PET-OMat-S (machine-learned potential) predicts that a neutral H vacancy (V(H)) in Li4RhH4 (space group I4/m, tetragonal) (36-atom cell, from the pure elements) has an E_f of 0.84 eV.
GGA-PBEsol gives Be3PAs (space group Pmm2, orthorhombic) a calculated VBM–CBM gap of 0.21 eV.
GGA-PBE gives a nanosheet of zirconium pentatelluride (ZrTe5) a length of lattice vector a of 4.047 Å, a length of lattice vector b of 13.86 Å, a nearest-neighbor distance averaged over all atoms of 2.907 Å, a thickness excluding van der Waals radii of 5.349 Å and an average bond length from Zr to its 8 closest atoms of 2.988 Å.
GGA-PBE gives a neutral Mo antisite on the Ti site (Mo(Ti)) (site 3 of 3) in Ti3MoN2 (space group Imm2, orthorhombic) (under -3% of biaxial strain in the (001) plane ({001} on the underlying tetragonal axes), 30-atom cell) an average outward relaxation of the first-neighbor shell around the defect of 0.042 Å and a largest displacement of a host atom of 0.111 Å.